[PBEsol] B2 uranium monobismuthide: formation energy per atom = 0.25 eV atom⁻¹; vs experiment: UBi (Fm-3m): formation enthalpy -73.6 kJ/mol, or -0.381 eV/atom (298 K)
[r2SCAN] orthorhombic Al2 B2 Cr3 (space group Cmmm, No. 65) (remark: not the ground state; doubtful: it includes the strain energy of another functional's geometry): formation energy per atom = -0.30 eV atom⁻¹